Formula & Symmetry & Functional & Remark & Formation enthalpy [eV per atom] \\
\hline
Pd2Pt5Mg & I4/mmm & MACE-MPA-0 (machine-learned potential) & - & -0.31 \\
Ba2SbSiAs & P21/m & GGA-PBEsol & - & -0.78 \\
Sn3VSe5Te3 & P3m1 & rVV10 & - & -0.23 \\
Sr2NCl & Fd-3m & SevenNet-l3i5+D3(BJ) (machine-learned potential) & - & -1.57 \\
V4CoNi3Si4 & Pmm2 & HSE06 hybrid DFT & - & -0.18 \\
GaAlNiY & Cmc2_1 & AM05 & doubtful: it includes the strain energy of another functional's geometry & -0.67 \\
Sn4AgAu & Imma & DFT-LDA & doubtful: it includes the strain energy of another functional's geometry & -0.01 \\
Ni7PdPtMn3 & Pmmm & SevenNet-l3i5 (machine-learned potential) & - & -0.11 \\
Bi2InSe4 & R-3m & vdW-DF3-opt1 & - & -0.38 \\
CdRh6Ir & P4/mmm & HSE06 hybrid DFT & - & -0.02 \\
HfPdPtAl & F-43m & SCAN & - & -1.14 \\
ordered BaIrAl3.5In0.5 & P2/m & HSE06 hybrid DFT & - & -0.56 \\
PbCs2ClI3 & Immm & rSCAN & - & -1.56 \\
ordered Cd0.8Zn0.2S & I-4m2 & r2SCAN meta-GGA & - & -0.82 \\
ordered MgS0.25Se0.5Te0.25 & I-42m & PET-MAD-S 1.6 (machine-learned potential) & - & -1.41 \\
LaTi2B2 & I4/mmm & r2SCAN meta-GGA & - & -0.20 \\